Computed values

r2SCAN meta-GGA run on TiS2I2, Sb substituting for S (site 1 of 2) in a sheet, 1 in 12 finished: substitution energy = 1.54 eV
r2SCAN meta-GGA run on Ni₃Pt₅Ge₇Si in Pm, monoclinic, aluminum atom occupying a germanium lattice site (Al_Ge) (site 7 of 7), 1/21 substitution finished: substitution energy = -0.91 eV
r2SCAN meta-GGA run on lead zirconate in Pbam, orthorhombic, antimony atom occupying a lead lattice site (Sb_Pb) (8-fold site), 1/8 substitution finished: substitution energy = 2.23 eV
DFT-LDA run on AlIn₄P₃Sb₂ in I-4m2, tetragonal, gallium atom occupying an indium lattice site (Ga_In) (next to 4 P), 1/12 substitution (remark: doubtful: it includes the strain energy of another functional's geometry) finished: substitution energy = -0.16 eV
DFT (PBEsol) run on Y2MnAuC in P4/mmm, B substituting for C, 1 in 6 finished: substitution energy = 1.28 eV
r2SCAN meta-GGA run on Sn₂Zn₃Pt₂ in P6₃/mmc, hexagonal, magnesium atom occupying a tin lattice site (Mg_Sn), 1/12 substitution finished: substitution energy = -0.47 eV
DFT (PBEsol) run on Co₄FeHf in F-43m, cubic, nickel atom occupying a cobalt lattice site (Ni_Co), 1/16 substitution finished: substitution energy = -0.08 eV
HSE06+D3(BJ) run on PtSn₄S₈Se₂ in P3m1, trigonal, bismuth atom occupying a selenium lattice site (Bi_Se) (next to 3 Pt), 1/6 substitution (remark: doubtful: it includes the strain energy of another functional's geometry) finished: substitution energy = 1.16 eV
r²SCAN+SOC run on WTa₂S₅Se in Cm, monoclinic, tellurium atom occupying a sulfur lattice site (Te_S) (site 3 of 3), 1/20 substitution (remark: doubtful: it includes the strain energy of another functional's geometry) finished: substitution energy = 1.34 eV
r2SCAN meta-GGA run on Pd₃Hf₅ in P4/mmm, tetragonal, platinum atom occupying a palladium lattice site (Pt_Pd) (site 1 of 2), 1/12 substitution finished: substitution energy = -0.93 eV
optB88-vdW run on Ag3Cu2InSn2 in Pm, Cd substituting for Ag (next to 2 Ag, 4 Cu, 2 In and 3 Sn), 1 in 12 (remark: doubtful: it includes the strain energy of another functional's geometry) finished: substitution energy = 0.09 eV
r2SCAN meta-GGA run on beta-yttrium disilicate, tin atom occupying a silicon lattice site (Sn_Si), 1/6 substitution finished: substitution energy = 5.23 eV
PET-OMAD-S (machine-learned potential) run on NiAs-type scandium monotelluride in P6₃/mmc, hexagonal, cadmium atom occupying a scandium lattice site (Cd_Sc), 1/24 substitution finished: substitution energy = 2.00 eV
DFT (PBEsol) run on Al₅Ga₂P₄As₃ in R3m, rhombohedral, nitrogen atom occupying a phosphorus lattice site (N_P) (site 3 of 4), 1/16 substitution finished: substitution energy = 0.12 eV
PET-MAD-S 1.6 (machine-learned potential) run on Al₂Ga₆N₅P₃ in Cm, monoclinic, silicon atom occupying a phosphorus lattice site (Si_P) (site 3 of 3), 1/6 substitution finished: substitution energy = 2.28 eV
vdW-DF-C09 run on SnSb₂Te₄ in R-3m, rhombohedral, hafnium atom occupying an antimony lattice site (Hf_Sb), 1/8 substitution (remark: doubtful: it includes the strain energy of another functional's geometry) finished: substitution energy = -1.11 eV